elpasolite-type Cs2NaAlF6: theory against experiment

### Lattice constant a
| source | value | notes |
|---|---|---|
| HSE | 8.67 Å | calculated |
| expt. | 8.628 Å | cubic elpasolite, high-pressure form |